First-principles data

compound & system & functional & remark & result \\
\hline
O/Cl:Ge(100)-(2×1) (one Cl on every dimer atom, 1.6 O nm⁻²) & reaction O(g) → O(surface), 1.28 nm² slab cell & r2SCAN+rVV10 & this method missed its lab check on metals; a rebuilt layer, which a real surface needn't reach & mean energy of reaction for building up this coverage from zero -5.45 eV \\
H-covered 4H-SiC(000$\bar{1}$) face (H:C = 1:1 in the top layer) after 9.2 H per nm² are replaced by F & reaction H(surface) + 1/2 F2(g) → F(surface) + 1/2 H2(g), 0.98 nm² slab cell & r2SCAN+rVV10 & this method missed its lab check on metals; a rebuilt layer, which a real surface needn't reach; on the hexagonally stacked one of this polytype's two terraces; this coverage is unstable against its neighbours, or a lower structure was missed & mean energy of reaction for building up this coverage from zero -2.51 eV \\
F adsorbed on clean GaAs(110), coverage 11.8 nm⁻² & reaction HF(g) → F(surface) + 1/2 H2(g), 1.35 nm² slab cell & r2SCAN+rVV10 & this method missed its lab check on metals; a rebuilt layer, which a real surface needn't reach & mean energy of reaction for building up this coverage from zero -0.72 eV \\
initially bare Al(100), after adsorbing 6.3 S per nm² & reaction S(g) → S(surface), 1.27 nm² cell & RPBE//r2SCAN+rVV10 & r2SCAN+rVV10 missed its lab check; a rebuilt layer, which a real surface needn't reach & mean energy of reaction for building up this coverage from zero -4.51 eV \\
Rh(111) slab, initially bare, with I surface coverage of 1.3 atoms per square nanometre & reaction HI(g) → I(surface) + 1/2 H2(g), 0.75 nm² slab cell & rev-vdW-DF2//r2SCAN+rVV10 & r2SCAN+rVV10 missed its lab check; its electronic state is in doubt; r2SCAN+rVV10's magnetism here may be an artefact & mean energy of reaction for building up this coverage from zero -2.26 eV \\
rearranged form of hydroxylated tetragonal SrTiO3(001), SrO-ended, with OH that bridge two Sr and lattice OH, after replacing 0.8 OH per nm² by F & reaction OH(surface) + HF(g) → F(surface) + H2O(g), 1.21 nm² cell & RPBE//r2SCAN+rVV10 & not checked against measurements & mean energy of reaction for building up this coverage from zero -0.82 eV \\
diamond(111), with one H on each top C atom, after adsorbing 2.3 HF per nm² & reaction HF(g) → HF(surface, split or whole), 0.88 nm² slab cell & r2SCAN+rVV10 & this method missed its lab check on metals; a rebuilt layer, which a real surface needn't reach & mean energy of reaction for building up this coverage from zero 1.11 eV; interval-averaged reaction energy (coverage from 1.1/nm² to the current coverage) -0.42 eV \\
H-passivated Si$_{0.5}$Ge$_{0.5}$(100)-2×1 (1 H/dimer atom) at an added O coverage of 19.6 atoms nm⁻² & reaction H2O(g) → O(surface) + H2(g), 1.23 nm² slab cell & RPBE//r2SCAN+rVV10 & r2SCAN+rVV10 missed its lab check on metals; a rebuilt layer, which a real surface needn't reach; one random arrangement of the alloy & mean energy of reaction for building up this coverage from zero -0.93 eV \\